DFT results

MoCrB2 (space group I41md) was studied in r2SCAN, where its density of states at the Fermi level equals 0.48 per eV per atom.
Within r2SCAN+U, Na4VO4 (sodium vanadium oxide) (space group P-1) is found to have a shortest V–O bond length of 1.78 Å and a shortest Na–O bond length of 2.28 Å.
TaV2Sb (tantalum vanadium antimonide) (space group P4_2/mmc) was studied in r2SCAN, where its R(450 nm) equals 57 %, its R(550 nm) equals 59 %, its R(633 nm) equals 59 % and its R(650 nm) equals 59 %.
Within r2SCAN, Nb4C2AsP (space group P-6m2) is found to have a density of states at the Fermi level of 0.35 per eV per atom.